[r²SCAN ΔSCF on r²SCAN+rVV10 geometries] p(2×2) asymmetric-dimer reconstruction of clean Si(100), In atom (bonded to 2 Si of the surface) of reacted InCl3 (split into In (on Si) and 3 × Cl (on Si)), at a coverage of 0.85/nm² (remark: not checked against measurements; other products may be lower): initial-state In 3d5/2 chemical shift referenced to In bonded to 3 Cl atoms in the free InCl3 molecule = -0.67 eV